Calculated properties

| Crystal | Symmetry | Case | Theory | Result |
|---|---|---|---|---|
| Ba2HgS3 | Pnma | temperature: 300 | r²SCAN | lattice thermal conductivity along c at 300 K by the Boltzmann equation in r2SCAN 0.88 W/(m K) |
| RbS2Tl | R-3m | - | r2SCAN+rVV10 | net moment 0.00 μB/atom |
| CdCe2N2Se2 | P42/nmc | - | AMSET without the carriers' screening of phonons (r2SCAN's bands fitted to HSE06's, with spin-orbit coupling) | mobility of electrons at 600 K by AMSET 0.0 cm²/(V s); peak power factor with electrons at 600 K by AMSET 1.3 μW/(cm K²); Seebeck coefficient with 10¹⁹ electrons per cm³ at 600 K by AMSET -666 μV/K; peak figure of merit with electrons at 600 K for an assumed lattice 0.08; mobility of electrons at 600 K by AMSET along the second-best axis 0.0 cm²/(V s); rate at which polar phonons scatter electrons in the pure crystal at 600 K 362.9 per ps |
| Pd3B2 | R-3c | spin-orbit: if heavy | phonons alone in r2SCAN, at 300 K | phonon-limited resistivity at 300 K in r2SCAN, with any correction for spin-orbit coupling 16.49 μΩ cm; mean free path of electrons at 300 K in r2SCAN, with any correction for spin-orbit coupling 12.6 nm |